VCu2Zn (space group P4/m) was studied in r²SCAN, where its crystal density equals 8.05 g/cc, its formation energy with respect to competing phases equals 56 meV atom⁻¹, its atomisation energy per atom equals 3.49 eV per atom and its total density of states (TDOS) at E_F equals 0.47 per eV per atom. In the lab, Sb2S3 (Pnma) shows a density of 4.6 g/cm³ (293 K) and a cohesive energy of 3.12 eV per atom (heats of formation). Within r2SCAN+rVV10, Sb2S3 (space group Pmmn) (no spin) is found to have a crystal density of 4.31 g/cc and an atomisation energy per atom of 3.22 eV per atom. Within r²SCAN, tetragonal V2FeIr (space group P4/nmm) is found to have a crystal density of 11.06 g/cc, a formation energy with respect to competing phases of 109 meV atom⁻¹, an atomisation energy per atom of 5.61 eV per atom and a total density of states (TDOS) at E_F of 0.84 per eV per atom. Within r²SCAN, monoclinic SnPO3Cl3 (space group C2/m) is found to have a crystal density of 2.92 g/cc, a formation energy with respect to competing phases of 25 meV atom⁻¹ and an atomisation energy per atom of 4.06 eV per atom. Within r2SCAN+rVV10, Si3As2Se3 (space group R-3m) is found to have a crystal density of 4.60 g/cc, a formation energy with respect to competing phases of 256 meV atom⁻¹, an atomisation energy per atom of 3.66 eV per atom and a total density of states (TDOS) at E_F of 0.24 per eV per atom. Within r²SCAN, trigonal Li6LaAs3 (space group P31m) is found to have a crystal density of 3.73 g/cc, a formation energy with respect to competing phases of 69 meV atom⁻¹ and an atomisation energy per atom of 3.17 eV per atom. When ZnSnP2 (I-42d) is measured, the density is 4.52 g/cm³ (chalcopyrite, 298 K, X-ray). Within r2SCAN+rVV10, chalcopyrite ZnSnP2 (space group I-42d) is found to have a crystal density of 4.57 g/cc, a formation energy with respect to competing phases of -32 meV atom⁻¹ and an atomisation energy per atom of 3.33 eV per atom. Within r²SCAN, orthorhombic Na2HgSn (space group Cmcm) is found to have a crystal density of 5.34 g/cc, a formation energy with respect to competing phases of 33 meV atom⁻¹, an atomisation energy per atom of 1.73 eV per atom and a total density of states (TDOS) at E_F of 0.13 per eV per atom. monoclinic In2Al3N5 (space group P21) was studied in r²SCAN, where its crystal density equals 5.17 g/cc, its formation energy with respect to competing phases equals 18 meV atom⁻¹ and its atomisation energy per atom equals 4.95 eV per atom. Within r2SCAN+rVV10, orthorhombic MnSi2Bi (space group Cmcm) is found to have a crystal density of 7.44 g/cc, a formation energy with respect to competing phases of 397 meV atom⁻¹, an atomisation energy per atom of 3.72 eV per atom and a total density of states (TDOS) at E_F of 0.39 per eV per atom. hexagonal La2NiGa3 (space group P6/mmm) was studied in r²SCAN, where its crystal density equals 6.61 g/cc, its formation energy with respect to competing phases equals 72 meV atom⁻¹, its atomisation energy per atom equals 4.15 eV per atom and its total density of states (TDOS) at E_F equals 0.90 per eV per atom. AgSbTe (space group P2/c) was studied in r2SCAN+rVV10, where its crystal density equals 6.48 g/cc, its formation energy with respect to competing phases equals 71 meV atom⁻¹, its atomisation energy per atom equals 2.83 eV per atom and its total density of states (TDOS) at E_F equals 0.00 per eV per atom. hexagonal Cs5PtAu3 (space group P63/mmc) was studied in r²SCAN, where its crystal density equals 6.80 g/cc, its formation energy with respect to competing phases equals 54 meV atom⁻¹ and its atomisation energy per atom equals 2.39 eV per atom. Within r2SCAN+rVV10, monoclinic Hf3S5 (space group C2/c) is found to have a crystal density of 6.92 g/cc, a formation energy with respect to competing phases of 35 meV atom⁻¹, an atomisation energy per atom of 6.19 eV per atom and a total density of states (TDOS) at E_F of 0.35 per eV per atom. monoclinic Zr2W3B3 (space group C2/m) (nonmagnetic calculation) was studied in r²SCAN, where its crystal density equals 12.06 g/cc, its atomisation energy per atom equals 7.28 eV per atom and its total density of states (TDOS) at E_F equals 0.304 per eV per atom. Within r²SCAN, rhombohedral CoFe3O6 (space group R3) is found to have a crystal density of 5.57 g/cc, a formation energy with respect to competing phases of 41 meV atom⁻¹ and an atomisation energy per atom of 5.13 eV per atom. Within r²SCAN, monoclinic Al2B5 (space group P21/m) is found to have a crystal density of 2.92 g/cc, a formation energy with respect to competing phases of 23 meV atom⁻¹, an atomisation energy per atom of 5.49 eV per atom and a total density of states (TDOS) at E_F of 0.14 per eV per atom. Mn3Br8 (space group C2/c) was studied in r2SCAN+U+rVV10, where its crystal density equals 4.43 g/cc, its formation energy with respect to competing phases equals 64 meV atom⁻¹ and its total density of states (TDOS) at E_F equals 0.41 per eV per atom. Within r2SCAN+U, orthorhombic HfWO4 (space group Pmc21) is found to have a crystal density of 8.68 g/cc and a formation energy with respect to competing phases of 113 meV atom⁻¹. orthorhombic SrZr2NbN5 (space group Pbca) was studied in r²SCAN, where its crystal density equals 6.05 g/cc, its formation energy with respect to competing phases equals -38 meV atom⁻¹ and its atomisation energy per atom equals 6.41 eV per atom. monoclinic Mg2Al2O5 (space group C2/m) was studied in r²SCAN, where its crystal density equals 3.59 g/cc, its formation energy with respect to competing phases equals 33 meV atom⁻¹ and its atomisation energy per atom equals 5.92 eV per atom. Within r2SCAN+rVV10, trigonal ScAlP2 (space group P3m1) is found to have a crystal density of 2.84 g/cc, a formation energy with respect to competing phases of 27 meV atom⁻¹, an atomisation energy per atom of 4.95 eV per atom and a total density of states (TDOS) at E_F of 0.09 per eV per atom. monoclinic Zn2MoSiN4 (space group Pc) was studied in r²SCAN, where its crystal density equals 6.22 g/cc. Within r2SCAN+rVV10, In2SiTe5 (space group P2221) is found to have a crystal density of 5.33 g/cc, a formation energy with respect to competing phases of 39 meV atom⁻¹ and an atomisation energy per atom of 3.11 eV per atom.